When Ni (Fm-3m) is measured, the ordered moment is 0.6 μB (fcc, for Ni, 0 K, neutron diffraction). We ran PBE+D2 on nickel and found that its DOS near EF (about ±0.2 eV) is 1.595 states/eV per atom, its average band velocity magnitude at EF is 2.981 10⁵ m/s, its spin polarisation near the Fermi level is -79.50 % and its largest single-site spin moment (m_max) is 0.703 μB.
We ran DFT-r2SCAN on Ba₂CuSe₃ [P6̄] (under an applied pressure of 3 GPa) (remark: doubtful: the average over energy may be far from the value at the Fermi level itself, and can even change the other way) and found that its DOS near EF (about ±0.2 eV) is 0.979 states/eV per atom.
When Ca3Hg2 [P4/mbm] (+1.5% biaxial strain in the (110) plane, other dimensions held) is calculated with DFT-r2SCAN, the DOS near EF (about ±0.2 eV) is 0.760 states/eV per atom.
We ran TPSS on Co2NiAl3 [P-3m1] and found that its DOS near EF (about ±0.2 eV) is 0.340 states/eV per atom, its spin polarisation near the Fermi level is 42.19 % and its largest single-site spin moment (m_max) is 0.610 μB.
When PtNi₃Si₄ [Pm] is calculated with MS2, the DOS near EF (about ±0.2 eV) is 0.263 states/eV per atom.
When Cu₃Au₅ [I4/mmm] is calculated with DFT-r2SCAN, the DOS near EF (about ±0.2 eV) is 0.282 states/eV per atom.
We ran LDA (VWN) on AuAg₂PdIn [R3m] and found that its DOS near EF (about ±0.2 eV) is 0.321 states/eV per atom.
Experimentally, Fe0.5Ni0.5 (alloy, Fm-3m) has an ordered moment of 2.54 μB (single crystal, for Fe, 300 K, disordered, neutron scattering). When L10 FeNi [P4/mmm] is calculated with PW91, the DOS near EF (about ±0.2 eV) is 0.627 states/eV per atom, the average band velocity magnitude at EF is 4.643 10⁵ m/s, the spin polarisation near the Fermi level is -31.31 % and the largest single-site spin moment (m_max) is 2.577 μB.
We ran DFT-PBEsol on W3GeSi5 [Cm] (+3% shear strain between [001] and [010]) (remark: doubtful) and found that its DOS near EF (about ±0.2 eV) is 0.121 states/eV per atom.
As measured, MnS (Fm-3m) has an ordered moment of 5 μB (α, for Mn, low temperature, neutron diffraction). We ran DFT-PBE on MnS [Fm-3m] (remark: not the ground state) and found that its DOS near EF (about ±0.2 eV) is 0.601 states/eV per atom, its average band velocity magnitude at EF is 5.754 10⁵ m/s, its spin polarisation near the Fermi level is -18.62 % and its largest single-site spin moment (m_max) is 3.942 μB.
When Mn₂Fe₂CoNi₃ [P4mm] ((001)-plane biaxial strain: +3%) is calculated with DFT-PBEsol, the DOS near EF (about ±0.2 eV) is 1.219 states/eV per atom, the spin polarisation near the Fermi level is 25.19 %, the largest single-site spin moment (m_max) is 2.566 μB, the E_strained − E_unstrained is 14.91 meV atom⁻¹ and the average of the two in-plane principal stresses (tension taken as positive) is 7.474 GPa.
When In₄AlAsSb₄ [R3̄m] is calculated with SCAN, the DOS near EF (about ±0.2 eV) is 0.584 states/eV per atom.